Simulation summary

SiGe (No. 156), boron-on-silicon substitution, sublattice concentration 1/18 by PBEsol (remark: doubtful) -> substitutional energy 0.64 eV